vanadium chromium manganese silicide (V2CrMnSi) (R3m)
functional: r2SCAN, Reuss's bound at 300 K
bulk modulus in the Reuss approximation at T = 300 K from the r2SCAN meta-GGA: 142.7 GPa